Computed values

r2SCAN+rVV10 run on BaTeF6 (P212121) finished: D_calc = 5.49 g/cm³, decomposition energy ΔEd (compound minus competing phases) = 15 meV atom⁻¹, E_coh = 4.31 eV atom⁻¹
DFT-r2SCAN run on ZrSiO (P4/nmm) finished: total magnetic moment per atom = 0.00 μB/atom